Computed values

Pb₃Au in I-42m, geometry optimized at the r²SCAN level
functional: HSE06 + Boltzmann transport with a constant mean free path
remark: the same calculation in r2SCAN missed its lab check
effective carrier density derived from the magnitude of the averaged Hall coefficient at 295 K: 18.2 ×10²² cm⁻³
Hall mobility at 295 K normalized to a 1 nm mean free path: 0.169 cm² V⁻¹ s⁻¹

CrB-type NbB in Cmcm, r²SCAN geometry, c < a < b setting
functional: r2SCAN + Boltzmann transport with a constant mean free path
remark: this method missed its lab check
effective carrier density derived from the magnitude of the averaged Hall coefficient at 295 K: 1.07 ×10²² cm⁻³
Hall mobility at 295 K normalized to a 1 nm mean free path: 4.08 cm² V⁻¹ s⁻¹